DFT results

Task: estimate the r2SCAN result for V(Be)^{0} in Ca2BeN2 [P21/c].
Answer: ΔM_tot per vacancy 0.00 μB

Task: estimate the r2SCAN result for Hf as a dilute alloying solute in orthorhombic WB.
Answer: E_sol(Hf) -1.65 eV, Hf solution enthalpy at saturation 0.53 eV and Hf impurity relaxation volume Ω_rel 3.4 Å3

Task: estimate the r2SCAN result for TmPdSn [Pnma] (remark: 4f moments left out).
Answer: total magnetic moment per atom 0.00 μ_B/atom

Task: estimate the r2SCAN result for ThFeC [P42/mmc].
Answer: formation energy per atom -0.27 eV/atom

Task: estimate the PBEsol result for PrPa15N16 [Im-3m].
Answer: V/N 14.8 A^3/atom

Q: What does the study of doping limits (r2SCAN, against HSE06's band edges) give for Al2GeS [Pna21]?
A: The n-type doping limit below the conduction band minimum is 0.473 eV.

Task: estimate the r2SCAN+rVV10 result for Cd2SiS4 [I-4].
Answer: formation energy per atom -0.77 eV/atom

Task: estimate the r2SCAN+rVV10 result for HfSnO4 [Cmmm].
Answer: total magnetic moment per atom 0.00 μ_B/atom

Q: What does r2SCAN give for a (010)-oriented surface of Ti2NbO5 [C2/m]?
A: The electron work function is 3.13 eV.

Task: estimate the r2SCAN result for Sr7NiRh8Te8O48 [P1] (remark: the magnetic order is undecided).
Answer: largest local moment 1.58 μB, magnetization 0.12 T and energy change from FM to the most stable non-FM ordering 0.0 meV per magnetic atom

Q: What does r2SCAN+rVV10 give for CaZr4S8 [R-3m]?
A: The lowest antisite pair formation energy is 0.96 eV.

Task: estimate the the study of adsorption in HSE06+D4 (starting from r2SCAN's structures) result for a (103)-oriented surface of TiPd2Al3 [P4/mmm].
Answer: energy change on chlorine adsorption using the HSE06 hybrid functional with Grimme's D4 dispersion -2.38 eV

Q: What does r2SCAN+rVV10 give for a (10-17)-oriented surface of Mg2Ni3Si [R-3m] (no spin)?
A: The specific surface energy is 2.19 J/m².

Task: estimate the DD-r2SCANH with spin-orbit coupling result for CaZn2P2 [P-3m1].
Answer: computed bandgap 1.60 eV

Q: What does r2SCAN give for Cu7Zn4Sn [P-1]?
A: The bulk elastic modulus is 130 GPa.

Q: What does r2SCAN+rVV10 give for AgTe5 [Cmcm]?
A: The total magnetic moment per atom is 0.00 μ_B/atom.